[RPBE//rev-vdW-DF2] the reaction SiI3OC(CH3)(CHC(CH3)(O))* → acac* + SiI3* on Co/Si-terminated CoSi2(110), acac: acetylacetonate (remark: a lower, chelated state may have been missed; a lower path, on which other bonds change too, may exist; the reactant is unbound in this method, so this means little): activation barrier from the adsorbed reactant = 0.62 eV
[optB88-vdW//rev-vdW-DF2] the reaction (Cp)* → cyclo[CCHCHCHCH]* + H* on Al-terminated RuAl(100) precovered with 3.7 I per nm², 1.07 nm² cell (remark: the same calculation in rev-vdW-DF2 missed its lab check on clean surfaces' barriers): activation barrier from the adsorbed reactant = 2.13 eV, reverse activation barrier from the separately adsorbed products = 1.52 eV, energy of the transition state less that on the clean surface, both relative to the gas = 0.56 eV
[optB88-vdW//rev-vdW-DF2] the reaction Si2Cl6* → 2 SiCl3* on Si-terminated tetragonal MoSi2(112) precovered with 4.8 Br per nm², 1.24 nm² cell (remark: the same calculation in rev-vdW-DF2 missed its lab check on clean surfaces' barriers; the surface itself rearranges; the layer rearranges into a higher form than its reference, and a lower one may exist; the barrier may be too low, as DFT didn't follow the whole path; DFT didn't follow the whole path): activation barrier from the adsorbed reactant = 2.23 eV, energy of the transition state relative to the gas-phase reactant = 1.68 eV
[rev-vdW-DF2] the reaction SiCl4* → SiCl3* + Cl* on Ni-terminated δ-Ni2Si(100) (axes b < a < c) precovered with 2.9 PF3 per nm², 1.05 nm² cell (remark: this method missed its lab check on clean surfaces' barriers; the layer rearranges into a higher form than its reference, and a lower one may exist; the saddle is mainly another motion than the bond's breaking): activation barrier from the adsorbed reactant = 0.49 eV, reverse activation barrier from the separately adsorbed products = 1.71 eV
[RPBE//rev-vdW-DF2] elementary step CH₃CHCH₃* → CH₃CHCH₂* + H* at the Si/Ti-terminated (0001) surface of Ti₅Si₃ (remark: the program warned about an electronic state; the barrier may be too low, as DFT didn't follow the whole path): activation barrier from the adsorbed reactant = 0.89 eV
[optB88-vdW//rev-vdW-DF2] dissociation of adsorbed H₂O₂ into adsorbed OOH and H on Ir(111) with 1.9 preadsorbed Cp ligands per nm², lateral cell area: 1.61 nm² (remark: the same calculation in rev-vdW-DF2 missed its lab check on clean surfaces' barriers; the layer has a lower arrangement that the search missed): activation barrier from the adsorbed reactant = 0.40 eV
[RPBE//rev-vdW-DF2] the reaction AlH(CH3)2* → Al(CH3)2* + H* on Al/Ir-terminated IrAl(110) precovered with 7.8 Cl per nm², 1.02 nm² cell (remark: an adsorbed state may be short-lived; it may split as it lands; the saddle has no imaginary mode on a rigid slab; the layer rearranges into a higher form than its reference, and a lower one may exist; the saddle is mainly another motion than the bond's breaking): activation barrier from the adsorbed reactant = 0.23 eV
[optB88-vdW//rev-vdW-DF2] the reaction SiHF3* → SiF3* + H* on Pt(111) (remark: the same calculation in rev-vdW-DF2 missed its lab check; the path may rise further; it probably has a faster way to split; only an estimate, as no saddle converged): activation barrier from the adsorbed reactant = 0.36 eV, energy of the transition state relative to the gas-phase reactant = 0.06 eV
[rev-vdW-DF2] reaction Ru(EtCp)2* → Ru(cyclo[C(CHCH3)CHCHCHCH])(EtCp)* + H* on Ru(0001) precovered with 3.8 CO per nm², lateral cell area: 1.59 nm² (remark: this method missed its lab check on clean surfaces' barriers): activation barrier from the adsorbed reactant = 0.44 eV, energy of the transition state less that on the clean surface, both relative to the gas = -0.29 eV
[RPBE//rev-vdW-DF2] F loss from MoF₅* to give MoF₄* and F* on the Si-terminated (110) facet of Mo₃Si already carrying 17.7 Mo adatoms per nm², lateral cell area: 1.35 nm² (remark: an adsorbed state may be short-lived; it may split as it lands; further bonds break past the saddle): activation barrier from the adsorbed reactant = 0.02 eV
[rev-vdW-DF2] breakdown of Hf(CH₃)₂ already adsorbed on Hf/N-terminated HfN(100) into Hf(CH₃)* and CH₃* (remark: this method missed its lab check): activation barrier from the adsorbed reactant = 1.33 eV
[optB88-vdW//rev-vdW-DF2] reaction AlH3(N(CH3)3)* → AlH3* + N(CH3)3* on Al-terminated θ-CuAl2(001) precovered with 1.1 hfac per nm², 1.83 nm² cell, hfac: hexafluoroacetylacetonate (remark: the same calculation in rev-vdW-DF2 missed its lab check on clean surfaces' barriers; the saddle has no imaginary mode on a rigid slab): activation barrier from the adsorbed reactant = 1.07 eV, energy of the transition state relative to the gas-phase reactant = -0.91 eV
[r2SCAN+rVV10//rev-vdW-DF2] reaction Sc(Me-amd)Cp2* → Sc(cyclo[CCHCHCHCH])(Me-amd)(Cp)* + H* on Al/Sc-terminated Al3Sc(111) precovered with 2.5 CH3CH(CH2)CH3 per nm², 2.03 nm² cell, Me-amd: N,N'-dimethylacetamidinate (remark: the same calculation in rev-vdW-DF2 missed its lab check on clean surfaces' barriers): activation barrier from the adsorbed reactant = 1.41 eV
[optB88-vdW//rev-vdW-DF2] reaction Rh(EtCp)(chd)* → Rh(cyclo[C(CHCH3)CHCHCHCH])(chd)* + H* on Rh(111) precovered with 5.7 NH per nm², 1.57 nm² cell, chd: 1,3-cyclohexadiene (remark: the same calculation in rev-vdW-DF2 missed its lab check on clean surfaces' barriers; the barrier may be too high, as the path starts above the reactants' lowest state): activation barrier from the adsorbed reactant = 1.49 eV
[r2SCAN+rVV10//rev-vdW-DF2] the reaction SiH2I2* → SiHI2* + H* on Si-terminated MnP-type RhSi(011) (axes b < a < c) precovered with 10.1 F per nm², 1.58 nm² cell (remark: the same calculation in rev-vdW-DF2 missed its lab check on clean surfaces' barriers; the surface itself rearranges; the layer rearranges into a lower form than its reference; the layer has a lower arrangement that the search missed; the barrier may be too high, as the path starts above the reactants' lowest state; counts from the reactant's rearranged layer; the top may be too high, as its layer is in a higher form than the reactant's; may include a further rebuilding of the surface): activation barrier from the adsorbed reactant = 2.42 eV
[r2SCAN+rVV10//rev-vdW-DF2] CH₃CH(CH₃)N(a) → CH₃C(CH₃)N(a) + H(a) on the Al-terminated (10-11) face of Ni₂Al₃ (remark: the same calculation in rev-vdW-DF2 missed its lab check): activation barrier from the adsorbed reactant = 0.74 eV